Calculated properties

Formula & Functional & Result \\
\hline
Ga for Ge in plane 1 (site 3, with 1 Ti, 2 Ge and 1 Si as neighbours) at a contact of amorphous Ti0.33(Si,Ge)0.67 on Si0.5Ge0.5, sample 2 & r2SCAN (our DFT code, on VASP's structure, k points: 4) & segregation energy E_seg from the bulk -0.16 eV; electron Schottky barrier shift ΔφBn 0.124 eV \\
interfacial P in -3.1%-strained Si(111)/SiO2 (hop path Si⁰→Si³⁺→O, model A, entry #30: r(Si–Si) = 2.39 Å, θ(Si–O–Si) = 136°) & hybrid DFT (HSE06) & E_form vs. the atom in crystalline Si 1.63 eV \\